Simulation summary

| crystal | symmetry | system | method | remark | result |
|---|---|---|---|---|---|
| OH-terminated amorphous HfO2 (6.7 OH nm⁻²) | - | reaction O-H* + HfCp2Me2 → O-Hf(C5H5)2Me* + CH4 (HfCp2Me2 = bis(cyclopentadienyl)dimethylhafnium) at a full inhibitor layer of (dimethylamino)trimethylsilane (bound by SiMe3(NMe2) + H* → SiC3H9* + C2H7N; 2.5 per nm²), surface cell area 1.19 nm² | optB88-vdW//r2SCAN+rVV10 | not checked against measurements; one patch of a glass that a learned potential made | transition-state energy referenced to the reactants at infinite separation 1.12 eV; E_a from the adsorbed state 2.13 eV; shift of the transition-state energy by the inhibitor, inhibited less uninhibited surface, each at its best site 1.58 eV; ΔE_rxn (separated reactants → adsorbed products) -1.21 eV; net reaction energy with reactants and products at infinite separation -1.01 eV |
| wurtzite GaN alloyed with Zn and Si at 8.33% and 8.33% of the cation sites, respectively | - | (0001) growth plane, 0% biaxial strain, one quasi-random Ga40Zn4Si4N48 simulation cell, free of domain walls | DFT (r2SCAN) | the same calculation in r2SCAN+rVV10 missed its lab check | out-of-plane d33,f of a substrate-clamped film 1.72 pm/V |
| a shorted capacitor of polar (Pca21) Hf0.5Zr0.5O2 (001) between W(110) electrodes | - | 8 cation planes thick, ordered alloy, bcc W strained to fit the film, abrupt single-domain model, polarization counted from cubic fluorite, with La in place of all the outermost cations and 1/2 O removed for each outermost cation at its top interface, at the bottom electrode | r2SCAN+rVV10 | this method missed its lab check; includes any change in the interface's bonding | switching-induced shift of the electron injection barrier (P away from minus toward the electrode) -0.44 eV; n-type SBH difference between polarization states (away from minus toward the electrode, scaled to large film thickness) -0.46 eV; λ_eff -0.037 angstrom |
| bare Mo(110) | - | bis(dimethylamino)dimethylsilane adsorbed, 1.12 nm² cell | transition-state theory on r2SCAN+rVV10 | crowded by its periodic images | Arrhenius activation energy E_a,des for desorption of the intact molecule, T = 250 °C 1.86 eV; log10 of the pre-exponential factor for molecular desorption in s⁻¹ at 250 °C 21.4; lg(k_des/s⁻¹), molecular desorption, T = 150 °C -0.8; lg(k_des/s⁻¹), molecular desorption, T = 250 °C 3.5; lg(k_des/s⁻¹), molecular desorption, T = 350 °C 6.3; lg(k_des/s⁻¹), molecular desorption, T = 450 °C 8.4 |
| amorphous In-Ga-Zn-O (In:Ga:Zn = 3:1:2) | - | O atom (bonded to 3 In and 1 Zn at 2.14 to 2.20 Å), defect-free quenched configuration #6 | r2SCAN with semicore states | such values missed their lab check; a learned potential made the glass | ¹⁷O quadrupole coupling constant (C_Q) -1.43 MHz |
| a 5-layer stack of MoSe2 in AbA BcB CaC AbA BcB stacking | - | sites lettered from the bottom, anions in capitals | rev-vdW-DF2 with spin-orbit coupling | not checked against measurements | conduction-band minimum (CBM) located 0.56 of the way from Γ to K, measured from the upper-surface vacuum level -4.446 eV; CBM weight on layer 1 from the bottom 27 %; CBM weight on layer 2 from the bottom 40 %; CBM weight on layer 3 from the bottom 24 %; CBM weight on layer 4 from the bottom 8 %; CBM weight on layer 5 from the bottom 2 % |
| gaseous Rh(acac)(CO)⁻ | - | doublet, anion of: (acetylacetonato)(carbonyl)rhodium | ωB97X-D3(BJ) | - | E_ZPE 3.258 eV |
| the reaction TiCpCl2* → TiCl2* + (Cp)* on Al-terminated γ-TiAl(110) | - | - | harmonic transition-state theory on r2SCAN+rVV10//rev-vdW-DF2 | the same calculation in rev-vdW-DF2 missed its lab check on barriers; the energy of spin polarization is rev-vdW-DF2's; the slab's lower magnetic state isn't used | base-10 logarithm of the forward reaction rate constant in s⁻¹ at 200 °C -2.1; base-10 logarithm of the forward reaction rate constant in s⁻¹ at 300 °C 0.6; base-10 logarithm of the forward reaction rate constant in s⁻¹ at 400 °C 2.6; lg(k_rev/s⁻¹) at 300 °C, site-normalised, unit coverages 7.4 |
| (3 NH2 + 1 NH3) per 4 top Al atoms on AlN(0001) | - | HfI4 adsorbed, surface cell area 1.00 nm² | rev-vdW-DF2//r2SCAN+rVV10 | not checked against measurements; the polar slab has an unscreened field | energy change on adsorption of the intact molecule (negative if bound) -1.33 eV |
| SiC | P63mc | B_Si at the Si core of the basal-plane 30° Shockley partial dislocation, 4H polytype, Burgers vector 1/3⟨1-100⟩, line along ⟨11-20⟩, glide plane (0001), core structure: glide set, with its core atoms paired along the line, one defect per 12.3 Å of line | dielectric-dependent r2SCAN hybrid on r2SCAN geometries | the same calculation in r2SCAN missed its lab check in Si | defect–dislocation binding energy at midgap E_F, q = +1 at the core and q = -1 in the bulk, positive for attraction 1.19 eV |
| the gas-phase oxidative addition CoCp(CO) + Si2H6 → Co(SiH3)2Cp(CO) | - | - | r2SCAN-D4//ωB97X-D3(BJ) | the same calculation in ωB97M-V missed its lab check on transition metals' reaction enthalpies | heat of reaction ΔH at 298 K -163.7 kJ/mol |
| the reaction OH* → H* + O* on Si-terminated Mo5Si3(110) | - | - | rev-vdW-DF2 | - | O–H distance in the transition state, breaking bond 1.36 angstrom; absolute value of the transition-state imaginary frequency, frozen slab 1313 1/cm; total net Bader charge of the adsorbed species in the TS geometry -1.03 e; zero-point energy contribution to the forward activation barrier -0.17 eV |
| exit-channel complex of the gas-phase Nb(CH3O)5 + Al(CH3)3 → Nb(CH3O)4(CH3) + Al(CH3O)(CH3)2 ligand exchange | - | total electron spin 0 | r2SCAN-D4//ωB97X-D3(BJ) | not checked against measurements | 298 K enthalpy referenced to the isolated reactants -177.9 kJ/mol |
| isolated neutral Mo–Os atom pair | - | most stable electronic state found, E = 0 for the dissociated atoms | scalar-relativistic CCSD(T) | not checked against measurements | interatomic potential energy U(r) at r = 0.45 Å 5102.4 eV; interatomic potential energy U(r) at r = 0.5 Å 3597.5 eV; interatomic potential energy U(r) at r = 0.6 Å 1923.3 eV; interatomic potential energy U(r) at r = 0.7 Å 1102.8 eV; interatomic potential energy U(r) at r = 0.8 Å 646.3 eV; interatomic potential energy U(r) at r = 0.9 Å 380.3 eV |
| acetylacetone (enol) adsorbed on bare Si0.5Ge0.5(100), with buckled dimers (p(2×2)) | - | undissociated, 0.82 molecules/nm² | rev-vdW-DF2//r2SCAN+rVV10 | the same calculation in r2SCAN+rVV10 missed its lab check; one random arrangement of the alloy | adsorption energy E_ads (negative = exothermic) -1.63 eV |
| Cl-terminated Si(100)-(2×1) (one Cl per dimer atom) | - | F atom (bonded to Si of the surface; F-surface Si 1.60 Å) of reacted F2 (split into 2 × F (on Si)), at a coverage of 0.85/nm² | HSE06 ΔSCF on r2SCAN+rVV10 geometries | other products may be lower | fluorine 1s ionisation energy referred to the adsorbate-free surface's vacuum level after calibration against a single measured line 691.01 eV |
| gas-phase reaction MoOCl2 → MoCl2 + O | - | - | r2SCAN-D4//PBE0-D3(BJ) | not checked against measurements | ΔH_rxn at 298 K 658.9 kJ/mol |
| amorphous InGaZnO4 | - | In atom (neighbours O at 2.12, 2.19, 2.20, 2.21 and 2.26 Å; H at 2.06 Å; nearest metal In at 3.22 Å; 2.06 Å from the defect) at interstitial H (charge -1; as H on metal; nearest metals In at 2.1 Å, In at 2.1 Å, Zn at 2.7 Å, Ga at 2.7 Å and In at 2.7 Å) | HSE06 on r2SCAN geometries | such values missed their lab check, which had only other elements; a learned potential made the glass; usually not the lowest form at this charge; the sign means little, as η is near 1 | ¹¹⁵In NMR quadrupolar coupling parameter C_Q 146 MHz; EFG tensor asymmetry 0.94 |
| C occupying one Si site near the interface between (1-100)-oriented 4H-SiC and its SiO2 overlayer | - | in 4H-SiC, 2.0 Å from interface 1, site coordinated by 4 C | TASK | one site in one model; the same calculation in HSE06 missed its lab check | U_eff (q = 0) 2.02 eV; U_eff (q = -1) 0.76 eV |
| a-InZnO (In:Zn = 1:5) | - | 12 In atoms, defect-free quenched configuration #2 | DFT (r2SCAN) | not checked against measurements; a learned potential made the glass | mean initial-state In 1s BE shift of the 8 atoms with 5 O nearest neighbors (vs. the overall In mean) 0.16 eV; mean initial-state In 1s BE shift of the 4 atoms with 6 O nearest neighbors (vs. the overall In mean) -0.32 eV |
| amorphous In-Ga-Zn-O (In:Ga:Zn = 1:2:1) | - | In atom (neighbours O at 2.07, 2.07, 2.13, 2.22, 2.40 and 2.47 Å; nearest metal Ga at 3.11 Å; 4.64 Å from the defect) at an O vacancy (charge +1; the missing O was bonded to 1 In and 2 Ga; nearest metals Ga at 1.6 Å, Ga at 2.8 Å, In at 2.8 Å, In at 2.9 Å and Zn at 3.2 Å) | DFT (r2SCAN) | a learned potential made the glass; this form is never the stable one in HSE06 | s contribution to the local spin moment in the PAW sphere 0.005 electrons; α minus β p-electron population in the atom's PAW sphere 0.000 electrons; d-projected spin population within the atomic PAW sphere 0.000 electrons |
| the aqueous equilibrium [VOCl2(H2O)3]⁺ ⇌ [VOCl2(OH)(H2O)2] + H⁺ | - | - | ωB97M-V/SMD//B3LYP-D4 with no outer waters and a literature proton hydration energy | this method missed its lab check; the method's mean absolute error on like measurements is 4.1 log units | pKa value at 25 °C -14.0; Δ_rG⦵(25 °C) -79.8 kJ/mol |
| NaCl | Fm-3m | cleavage on the (110) plane, with a stepped cut in a cell of 5.60 × 7.92 Å | PBEsol on rescaled r2SCAN geometries | not checked against measurements | ideal work of separation to form two relaxed surfaces in the most favorable configuration found with r2SCAN 0.554 J m⁻² |
| uncovered (111) face of copper | - | surface Cu atom (bonded to 9 Cu, and to O of the adsorbate; level with the adsorbate-free surface's top heavy atom; one of 3 alike) beside intact adsorbed SO2, at a coverage of 1.14/nm² | r2SCAN ΔSCF on r2SCAN+rVV10 geometries | - | copper 2p3/2 electron binding energy below the Fermi level after calibration against a single experimental peak 932.49 eV; XPS chemical shift of Cu 2p3/2 from the substrate component -0.32 eV; initial-state contribution to the Cu 2p3/2 core-level shift relative to the substrate peak -0.34 eV; Cu 2p3/2 core-level shift from the substrate line (final-state part only) 0.02 eV |